Simulation summary

Compound; Space group; System; Method; Remark; Result
Al4Cu5Co; C2/m, No. 12; neutral cobalt-on-copper antisite defect (Co_Cu) (next to 5 Al, 2 Co and 4 Cu), cell size N_atoms = 30; PBEsol; -; "mean density of states in a window of roughly ±0.4 eV centred on E_F 0.542 states/eV per atom; spin polarisation of the electronic states near the Fermi level -26.46 %; net μ_spin per cell 3.499 μ_B; highest spin magnetic moment among all atomic sites 0.946 μ_B"
TaSnPt2Se8; Pm; -; optPBE-vdW; -; mean atomic volume 24.9 A^3/atom
melilite-type CuBa2Ge2O7 (1 0 0); -; t_film = 12.7 Å; HSE06; -; electron affinity (EA) 2.79 eV
Ag4YMg8; C2/m, No. 12; neutral magnesium monovacancy (V_Mg) (14-fold site), 26-atom cell, chemical potentials of the pure elements; SevenNet-0 (machine-learned potential); -; E_form 0.83 eV
ordered Hf0.75Ti0.25Bi; Pmmn, No. 59; neutral hafnium monovacancy (V_Hf) (next to 5 Bi, 3 Hf and 1 Ti), 32-atom cell, chemical potentials of the pure elements; HSE06+D3(BJ); doubtful: it includes the strain energy of another functional's geometry; E_form 2.76 eV
inverse spinel Fe2NiO4; Imma, No. 74; neutral iron monovacancy (V_Fe) (4-fold site), cell size N_atoms = 28; PBEsol; doubtful; "mean density of states in a window of roughly ±0.4 eV centred on E_F 0.491 states/eV per atom; spin polarisation of the electronic states near the Fermi level -89.78 %; net μ_spin per cell 14 μ_B; highest spin magnetic moment among all atomic sites 3.345 μ_B"
MnPdNiGa; I-4m2; (100) surface, 9.5 Å film; HISS; -; calculated band gap 0.00 eV
Cu2FeMnTe4; P-42m, No. 111; -; r2SCAN; "not the ground state; doubtful"; mean atomic volume 25.2 A^3/atom
La4Sr; I4/mmm, No. 139; tantalum dopant on a strontium site (Ta_Sr), site fraction 1/5; r2SCAN; -; mean density of states in a window of roughly ±0.4 eV centred on E_F 1.439 states/eV per atom
SnHgCu2SSe3; Cm, No. 8; -; r2SCAN; -; "lattice parameter a 8.186 angstrom; unit-cell parameter b 8.206 angstrom; unit-cell parameter c 6.976 angstrom"
AuSrAs (1 0 0); I41md, No. 109; t_film = 8.8 Å; PBEsol; -; calculated band gap 0.00 eV
GaCoRuMn; F-43m, No. 216; germanium dopant on a gallium site (Ge_Ga), site fraction 1/8; PBEsol; -; substitution energy E_sub -0.18 eV
Ca4FeO5; I4/m; (100) surface, 7.3 Å film; r2SCAN; -; highest spin magnetic moment among all atomic sites 3.449 μ_B
In2SSeTe; -; 2D form; TM; doubtful; workfunction 5.10 eV
Zr3CoSi3; C2/m; neutral Zr vacancy (10-fold site), 42-atom cell; BEEF-vdW; -; mean density of states in a window of roughly ±0.4 eV centred on E_F 0.560 states/eV per atom
ordered Sn0.5Si0.5; P21, No. 4; -; MACE-MPA-0 (machine-learned potential); -; mixing energy relative to Si and Sn in the P43212 structure 137.5 meV per atom
Ti3Zr4N7; P-1, No. 2; neutral titanium-on-zirconium antisite defect (Ti_Zr) (site 1 of 2), 28-atom cell, chemical potentials of the pure elements; PBEsol; -; E_form 0.18 eV
BiSbSe3; Pmn21; sheet, 1 layer; r2SCAN+D3(BJ); -; "avg. NN distance r_NN 2.732 angstrom; distance between the outermost atomic planes 6.235 angstrom; lattice parameter a 4.056 angstrom; unit-cell parameter b 10.00 angstrom"
Ir3Si2; P-3m1, No. 164; -; r2SCAN; -; mean density of states in a window of roughly ±0.2 eV centred on E_F 0.190 states/eV per atom
InPd2Sr (10-10); P63/mmc, No. 194; t_film = 7.9 Å; HISS; -; calculated band gap 0.00 eV
NbZr2CN2 (10-10); P-3m1, No. 164; t_film = 11.1 Å; optB88-vdW; -; mean density of states in a window of roughly ±0.2 eV centred on E_F 0.419 states/eV per atom
WB2 (11-20); R-3m, No. 166; t_film = 7.5 Å; r2SCAN+SOC; doubtful: it includes the strain energy of another functional's geometry; surface energy σ 3.04 J/m^2
ordered Mg0.75Zn0.25Pt; I4/mmm, No. 139; neutral magnesium-on-zinc antisite defect (Mg_Zn), 32-atom cell, chemical potentials of the pure elements; r2SCAN; -; E_form -0.50 eV
ZnAu8Hf2; C2/m, No. 12; -; vdW-DF3-opt1; -; mean density of states in a window of roughly ±0.4 eV centred on E_F 0.326 states/eV per atom